Calculated properties

Pd5Zn (P-62m, #189) by MS-B86bl (remark: doubtful: it includes the strain energy of another functional's geometry) -> formation energy -0.19 eV per atom
AgBi2O3F (P21/m, #11) by r2SCAN+D4 -> formation energy -1.32 eV per atom
Ta4RuRh3Ga2Al2 (Imm2) by r2SCAN meta-GGA -> formation energy -0.56 eV per atom
TiPt4S3Se7 (Cm, #8) by MS-B86bl (remark: doubtful: it includes the strain energy of another functional's geometry) -> formation energy -0.46 eV per atom